formula	space group	functional	result	lab value
(C2H10N2)Br2	C2/m	r²SCAN+D4	ρ_calc 2.16 g/cm³; E_hull (compound itself excluded from the hull) 79 meV/atom	-
GaVTiN	P63mc	PBEsol	ρ_calc 6.33 g/cm³; E_hull (compound itself excluded from the hull) 8 meV/atom; N(EF) 0.57 per eV per atom	-
Ho3LaS6	P21/m	r2SCAN	ρ_calc 5.78 g/cm³; E_hull (compound itself excluded from the hull) -13 meV/atom	-
wurtzite-stannite MgCu2SiS4	-	r²SCAN+rVV10	ρ_calc 3.47 g/cm³; E_hull (compound itself excluded from the hull) 8 meV/atom; E_coh 4.24 eV/atom	density = 3.392 g/cm³ (orthorhombic, from X-ray cell)
Y2Ir2Sn	C2/c	r²SCAN+rVV10	ρ_calc 10.61 g/cm³; E_hull (compound itself excluded from the hull) -12 meV/atom; E_coh 6.37 eV/atom; N(EF) 0.69 per eV per atom	-
Fe2MnCl8	C2/m	r²SCAN+U+rVV10	ρ_calc 2.95 g/cm³; E_hull (compound itself excluded from the hull) 43 meV/atom	-
Nd4GeTe3	I4/mmm	r2SCAN	ρ_calc 6.82 g/cm³; E_hull (compound itself excluded from the hull) 30 meV/atom; N(EF) 0.38 per eV per atom	-
SiPN3	P21	r2SCAN	ρ_calc 3.00 g/cm³; E_hull (compound itself excluded from the hull) 10 meV/atom; E_coh 5.29 eV/atom	-
Ga2Mn	P4/mmm	r2SCAN	ρ_calc 6.60 g/cm³; E_hull (compound itself excluded from the hull) 19 meV/atom; E_coh 3.13 eV/atom; N(EF) 0.50 per eV per atom	-
MoKCs2F6	Fm-3m	r²SCAN+U	ρ_calc 4.36 g/cm³; E_hull (compound itself excluded from the hull) -54 meV/atom	density = 4.32 g/cm³ (elpasolite, powder)
Cu3Ti-type SnCu3	-	r2SCAN	ρ_calc 9.16 g/cm³; E_hull (compound itself excluded from the hull) 32 meV/atom; E_coh 3.70 eV/atom; N(EF) 0.26 per eV per atom	density = 8.9 g/cm³ (orthorhombic Cu3Ti type)
BaSrDySbO6	F-43m	r2SCAN	ρ_calc 6.83 g/cm³; E_hull (compound itself excluded from the hull) 28 meV/atom	-